Compound; Case; Theory; Remark; Calculated change in the band gap on doping (between the host-like band edges) [eV]
InGaZnO4 (R3m) with Nb on 6.25% of the In sites (7.7×10²⁰ cm⁻³); crystal with Ga and Zn in separate layers, periodic array of neutral dopants, at the undoped r2SCAN lattice, site symmetry 3m, no spin-orbit coupling; TASK on r2SCAN geometries; "the same calculation in HSE06 missed its lab check; another form is close in energy, and other methods may prefer it; dopant states pin the Fermi level, so the carrier count is an estimate"; 0.039